Computed values

With r2SCAN+rVV10, we obtain for Mn substituting for Co in MoCoGa (space group F-43m) (1 in 8) (remark: doubtful: the moment doesn't fit the electron count, so bands are partly filled on this k-mesh) a calculated HOMO-LUMO gap of 0.000 eV.
With HSE06, we obtain for orthorhombic Mg7Pt2Au2 (space group Imm2) (remark: doubtful: it includes the strain energy of another functional's geometry) an enthalpy of formation of -0.65 eV/atom.
With PBEsol, we obtain for monoclinic BaSrSH2 (space group C2/m) a cell volume per atom of 22.6 A^3/atom.
Calculations on the orthorhombic Ca2VO4(010) surface (space group Pbam) (4.6 Å thick film) with PBEsol yield an ionization energy of 2.21 eV.
With MACE-MPA-0 (machine-learned potential), we obtain for Zr3PdPtNiAl3 (space group P-6) (remark: doubtful: the cell and its end members may not have kept one structure) an excess enthalpy over a mechanical mixture of P-62m Zr3Pt2NiAl3 and P-62m Zr3Pd2NiAl3 of -1.614 meV atom⁻¹.
With HSE06, we obtain for the hexagonal Y2ScGa6(10-10) surface (space group P6/mmm) (12.7 Å thick film) a near-Fermi-level density of states (DOS, window half-width ≈ 0.2 eV) of 0.398 states/eV per atom.
Calculations on Se_S in rhombohedral La8P3NS3 (space group R-3m) (on 1 of 6 sublattice sites) with HSE06 yield a ΔE_sub of 0.35 eV.
Calculations on YRu4P2 (space group P42/mnm) with r2SCAN yield an enthalpy of formation of -0.77 eV/atom.
Calculations on tetragonal MnGaSi (space group I4/mmm) with PBEsol+DMFT yield a largest screened d-shell local moment in the paramagnetic phase of 0.299 μ_B and a largest equal-time local magnetic moment of any d shell of 1.817 μ_B.
Calculations on cubic KRbU2O6 (space group Fm-3m) with HSE06 yield an enthalpy of formation of -3.23 eV/atom.
Calculations on tetragonal Ta8W (space group I4/mmm) with EAM (force field) yield a cell volume per atom of 17.7 A^3/atom.
Calculations on the orthorhombic La3B2N4(100) surface (space group Immm) (7.2 Å thick film) with N12 yield a calculated VBM–CBM gap of 0.00 eV.
Calculations on monoclinic PdTeSe (space group P21/m) with PBEsol yield a cell length a of 4.908 Å, a lattice parameter b of 3.916 Å and a cell length c of 6.727 Å.
Calculations on LaIrGe (space group P63/mmc) with mBEEF yield a near-Fermi-level density of states (DOS, window half-width ≈ 0.2 eV) of 0.745 states/eV per atom.
Calculations on Pb_V in scheelite lutetium vanadate (on 1 of 4 sublattice sites) with PBEsol yield a M_tot per cell of 1 μ_B and a largest on-site spin moment of 0.127 μ_B.
With r2SCAN, we obtain for neutral V_Pb (site 4 of 5) in orthorhombic Pb5CdS3Se3 (space group Pmm2) (24-atom host supercell, chemical potentials taken from the elemental phases) an E_form of 2.45 eV.